r2SCAN run on AlW₂Ta (P4/nmm), (001) surface finished: WF = 3.22 eV
r2SCAN+rVV10 run on Sc5AsS4 (Immm), (010) surface finished: WF = 2.89 eV
r2SCAN+rVV10 run on ZnMgCuTe₃ (C2/m), (001) surface finished: WF = 6.51 eV
r2SCAN run on Zr9Ta7N24 (R-3), (0001) surface finished: WF = 5.55 eV